{"compound": "SiO2 on Si0.75Ge0.25(110) coherently strained to Si", "system": "Si dangling bond (backed by three Si, a centre of the Pb family) with added O near the interface, within Si0.75Ge0.25, 0.8 Å from interface no. 2", "method": "r²SCAN", "remark": "one site in one model; one charge is only metastable; a lower structure may be missing; the passivant also bonds to other atoms; the defect moves or rebonds away from this site; a nearby site is lower; a lower state of another sort isn't counted; the same calculation in HSE06 missed its lab check", "defect transition level (0/-1) above E_V of Si0.75Ge0.25 [eV]": 1.14}